Simulation summary

r2SCAN run on orthorhombic ScCoSn3 in Cmmm, #65 finished: 400–700 nm absorption cross section per volume of a sphere in water in the small-particle limit = 12 μm²/μm³, 700–1350 nm absorption cross section per volume of a sphere in water in the small-particle limit = 4.1 μm²/μm³
r2SCAN run on HfCoRhGa in F-43m finished: G-modulus = 75.2 GPa, E = 199 GPa, Poisson ratio (ν) = 0.32, calculated density = 11.7 g/cm3, modulus of hydrostatic compression = 185 GPa, elastic anisotropy (universal index) = 0.36
r2SCAN+U run on Ni2MnSbO6 in P1 finished: Bader volume averaged over Ni sites = 8.9 Å³, Bader volume averaged over Mn sites = 8.1 Å³, Bader volume averaged over Sb sites = 9.1 Å³, Bader volume averaged over O sites = 11.7 Å³
r2SCAN run on VRhPd in I4mm (remark: metallic, and in good metals electrons carry most of the heat) finished: bulk-to-shear modulus ratio = 2.41, longitudinal sound velocity = 5.50 km/s, shear wave velocity = 2.85 km/s, Debye velocity = 3.19 km/s, T_Debye = 393 K, minimum lattice thermal conductivity = 1.1 W/mK
r2SCAN+rVV10 run on orthorhombic Fr2LiTaS4 in Fddd, #70 finished: distance between the nearest tantalum and sulfur atoms = 2.27 Å, distance between the nearest lithium and sulfur atoms = 2.42 Å, distance between the nearest francium and sulfur atoms = 3.65 Å
r2SCAN run on orthorhombic CaMgGa2 in Pnma, #62 finished: occupation n_4s per Ga atom = 1.3, occupied Ga 4s band center relative to the Fermi level = -6.32 eV, occupation n_4p per Ga atom = 3.0, occupied Ga 4p band center relative to the Fermi level = -2.17 eV
r2SCAN run on SrPd in Cmcm finished: elastic tensor component C44 = 29.1 GPa, elastic tensor component C55 = 24.0 GPa, elastic tensor component C66 = 21.2 GPa
HSE06 run on TlAgTeBr6 in P312 finished: calculated smallest valence-to-conduction band separation at the same k-point = 2.55 eV, calculated energy gap including spin-orbit interaction = 1.97 eV, calculated Eg^dir (with SOC) = 2.24 eV